DFT results

RbAgFe2Br8 [P-3, no. 147] by r²SCAN+U+rVV10 => 4p orbital population per Rb atom (occupied states) 6.0, rubidium 4p band centre (filled states only, valence band top at zero) -9.94 eV, 4d orbital population per Ag atom (occupied states) 9.9, silver 4d band centre (filled states only, valence band top at zero) -2.12 eV, 3d orbital population per Fe atom (occupied states) 6.0, iron 3d band centre (filled states only, valence band top at zero) -5.82 eV
FeVO4 [P-1, no. 2] by r²SCAN+U+rVV10 => 3d orbital population per Fe atom (occupied states) 5.6, iron 3d band centre (filled states only, valence band top at zero) -5.68 eV, 3d orbital population per V atom (occupied states) 2.9, vanadium 3d band centre (filled states only, valence band top at zero) -3.26 eV, 2p orbital population per O atom (occupied states) 4.9, oxygen 2p band centre (filled states only, valence band top at zero) -2.48 eV
alpha-K2Hg3Sn2S8 by r²SCAN+rVV10 => 5p orbital population per Sn atom (occupied states) 2.0, 3p orbital population per S atom (occupied states) 4.8, sulfur 3p band centre (filled states only, valence band top at zero) -2.24 eV
Ra3ThTe7 [Imm2, no. 44] by r²SCAN+rVV10 => 6d orbital population per Th atom (occupied states) 2.5, 5f orbital population per Th atom (occupied states) 0.6, thorium 5f band centre (filled states only, valence band top at zero) -0.92 eV, 5s orbital population per Te atom (occupied states) 1.8, tellurium 5s band centre (filled states only, valence band top at zero) -10.10 eV, 5p orbital population per Te atom (occupied states) 4.7
Sm2InGe2 [P4/mbm, no. 127] by DFT (r2SCAN) => 4s orbital population per Ge atom (occupied states) 1.3, normalized first moment of the occupied Ge 4s projected density of states about E_F -8.79 eV, 4p orbital population per Ge atom (occupied states) 2.9, normalized first moment of the occupied Ge 4p projected density of states about E_F -2.86 eV
Ba2IrGa6 [P-3m1, no. 164] by DFT (r2SCAN) => 5p orbital population per Ba atom (occupied states) 5.9, normalized first moment of the occupied Ba 5p projected density of states about E_F -13.59 eV, 5d orbital population per Ir atom (occupied states) 8.1, normalized first moment of the occupied Ir 5d projected density of states about E_F -2.87 eV, 4s orbital population per Ga atom (occupied states) 1.3, normalized first moment of the occupied Ga 4s projected density of states about E_F -5.83 eV
Ba2Pd4PtBi3 [P-4m2, no. 115] by r²SCAN+rVV10 => 6s orbital population per Bi atom (occupied states) 1.7, normalized first moment of the occupied Bi 6s projected density of states about E_F -11.24 eV, 6p orbital population per Bi atom (occupied states) 3.6, normalized first moment of the occupied Bi 6p projected density of states about E_F -2.99 eV
Rb2YCl5 [Pnma, no. 62] by r²SCAN+rVV10 => 4p orbital population per Rb atom (occupied states) 6.0, rubidium 4p band centre (filled states only, valence band top at zero) -8.21 eV, 4d orbital population per Y atom (occupied states) 1.6, 3p orbital population per Cl atom (occupied states) 5.6, chlorine 3p band centre (filled states only, valence band top at zero) -1.11 eV
UReC2 [Pnma, no. 62] by DFT (r2SCAN) => 6d orbital population per U atom (occupied states) 2.7, 5f orbital population per U atom (occupied states) 2.8, normalized first moment of the occupied U 5f projected density of states about E_F -1.36 eV, 5d orbital population per Re atom (occupied states) 5.3, normalized first moment of the occupied Re 5d projected density of states about E_F -4.05 eV, 2p orbital population per C atom (occupied states) 3.0
MgGaSnS4 [Imma, no. 74] by DFT (r2SCAN) => 3p orbital population per S atom (occupied states) 4.8, normalized first moment of the occupied S 3p projected density of states about E_F -3.84 eV
Y6BiP3Se2 [C2/m, no. 12] by DFT (r2SCAN) => 4d orbital population per Y atom (occupied states) 2.0, 6s orbital population per Bi atom (occupied states) 1.5, normalized first moment of the occupied Bi 6s projected density of states about E_F -11.21 eV, 6p orbital population per Bi atom (occupied states) 3.8, normalized first moment of the occupied Bi 6p projected density of states about E_F -2.50 eV, 3p orbital population per P atom (occupied states) 4.0
FrSn5Cl11 [C2/m] by r²SCAN+rVV10 => 5s orbital population per Sn atom (occupied states) 1.9, tin 5s band centre (filled states only, valence band top at zero) -4.69 eV, 5p orbital population per Sn atom (occupied states) 1.4, 3p orbital population per Cl atom (occupied states) 5.5, chlorine 3p band centre (filled states only, valence band top at zero) -2.65 eV